B2 Ba1 H2 O4 (C2/m)
functional: HSE06 hybrid DFT
theoretical least direct gap: 4.90 eV

La2O2(CN2) (Fmm2)
functional: HSE06 hybrid DFT
theoretical least direct gap: 4.07 eV

molybdenum sulfide selenide (P-6m2)
functional: HSE06+D3
theoretical least direct gap: 1.29 eV
density: 6.41 g/cm³
energy above competing phases: 22 meV/atom

Ca3 Cd1 N1 (Pm-3m)
functional: r2SCAN meta-GGA
theoretical least direct gap: 0.53 eV

silver orthophosphate (P-43n)
functional: HSE06 hybrid DFT
theoretical least direct gap: 1.92 eV

Ca2 Cu1 P3 Zn2 (P63/mmc)
functional: HSE06 hybrid DFT
theoretical least direct gap: 1.30 eV

Ba2 Ge1 Se4 (P21/m)
functional: HSE06 hybrid DFT
theoretical least direct gap: 2.35 eV

F6 Hg3 S2 Si1 (P-3m1)
functional: HSE06 hybrid DFT
theoretical least direct gap: 4.94 eV

B1 H1 S1 (R3m)
functional: r2SCAN+rVV10
theoretical least direct gap: 4.98 eV

ordered Ba2.25Ca0.75LaSb3 (R3)
functional: r2SCAN+rVV10
theoretical least direct gap: 0.97 eV

Ag3 I2 In1 Se2 (P-4m2)
functional: HSE06 hybrid DFT
theoretical least direct gap: 1.14 eV

As4 Cs4 Na3 Nb1 (P-42m)
functional: r2SCAN meta-GGA
theoretical least direct gap: 1.55 eV